DFT results

Within r2SCAN, an Al substitutional on B in tetragonal YMn2B2 (No. 139) (substitution level 1/10) is found to have a substitution energy of 1.19 eV.
Within BEEF-vdW, a tetragonal TiTa2NbC4(110) slab (No. 99) (6.6 Å thin film) (remark: doubtful) is found to have a density of states within about 0.2 eV of the Fermi level of 0.287 states/eV per atom.
A Co substitutional on Ru in orthorhombic La5Ru2Au (No. 69) (substitution level 1/8) was studied in HSE06, where its substitution energy equals 1.52 eV.
Within r2SCAN+D4, rhombohedral Cd3HgS2Se2 (No. 160) is found to have a mean electron effective mass of 0.08 electron masses.
Within GAM, an Ag substitutional on Al in rock-salt aluminium nitride (substitution level 1/27) is found to have a substitution energy of 7.29 eV.
a cubic Al12Si(001) slab (No. 204) (7.6 Å thin film) was studied in HISS, where its work function equals 4.15 eV.
Within MEAM (force field), orthorhombic TiPt5 (No. 65) is found to have a bulk modulus of 264 GPa.
Within PBEsol, cubic CoAsTe (No. 198) is found to have a lowest optical phonon at the zone centre (negative if imaginary) of 109.5 cm⁻¹.
Within r2SCAN, a neutral vacancy on the Ni sublattice (7-fold site) in rhombohedral HfNiSi (No. 166) (36-site supercell, all Δμ = 0 relative to the elemental phases) is found to have a formation energy of 1.55 eV.
Zr3Nb3Au2 (R32) was studied in OFR2, where its volume equals 18.8 Å³ per atom.
The (100) surface of TiRh2 (Cmmm) (7.6 Å film) was studied in HSE06, where its density of states within about 0.2 eV of the Fermi level equals 0.442 states/eV per atom.
Within PBEsol, neutral Al on the Nb site in orthorhombic TiNbCo5Al (No. 25) (32 atoms per supercell) is found to have a density of states within about 0.4 eV of the Fermi level of 0.948 states/eV per atom, a spin polarisation near the Fermi level of -15.37 %, a net spin moment of the cell of 2.856 μB and a largest spin moment on one atom of 0.488 μB.
Sc3O (R-3c) was studied in r2SCAN, where its density of states within about 0.4 eV of the Fermi level equals 1.022 states/eV per atom.
La4YIn5 (P4/mmm) was studied in optB88-vdW (remark: doubtful: it includes the strain energy of another functional's geometry), where its formation energy equals -0.53 eV per atom.
The (100) surface of ZrRhAg2 (I4/mmm) (3.8 Å film) was studied in PBEsol, where its work function equals 4.12 eV.
A neutral vacancy on the Ge sublattice (next to 3 Ca and 6 Mg) in trigonal CaMgGe (No. 157) (27 atoms per supercell) was studied in r2SCAN, where its mean outward shift of the defect site's first shell of neighbours equals -0.015 Å and its largest shift of a host atom equals 0.097 Å.
Within PBEsol, a neutral vacancy on the Ga sublattice (site 4 of 4) in trigonal Ga4AlBP6 (No. 156) (48 atoms per supercell) is found to have a calculated gap between filled and empty levels of 0.000 eV.
Within HSE06, hexagonal CaLa2Ag6 (No. 191) is found to have a calculated band gap of 0.00 eV.
A Ti substitutional on Nb (site 1 of 4) in triclinic ordered NbAs0.5P0.5 (No. 1) (substitution level 1/12) was studied in PBEsol (remark: doubtful), where its substitution energy equals -0.03 eV.
Within PBEsol, triclinic RuCo3NiAg3 (No. 1) is found to have a density of 10.38 g/cm³, a mean distance to the nearest neighbour of 2.473 Å, a lattice constant a of 4.843 Å, a lattice constant b of 5.232 Å, a lattice constant c of 8.958 Å and a mean distance from Co to its 12 nearest neighbours of 2.565 Å.
monoclinic VCo4Ni (No. 12) was studied in r2SCAN (remark: doubtful), where its volume equals 11.0 Å³ per atom.
Within r2SCAN, tetragonal Ti2NbMn3 (No. 123) (remark: doubtful) is found to have a lattice constant a of 3.031 Å and a lattice constant c of 9.120 Å.
alpha-GeTe (R3m) was studied in TASK, where its calculated widest gap near the Fermi level equals 0.804 eV and its calculated gap between filled and empty levels equals 0.804 eV. In the lab, GeTe (R3m) shows an optical gap of 0.8 eV (crystalline, approximate absorption edge, probably Burstein-shifted above the true gap).
An Ag substitutional on Rh in cubic TiVRhGa (No. 216) (substitution level 1/8) was studied in r2SCAN, where its lattice constant a equals 6.161 Å, its mean distance from the doped site to its 8 nearest neighbours equals 2.697 Å and its change in volume per atom equals 1.441 %.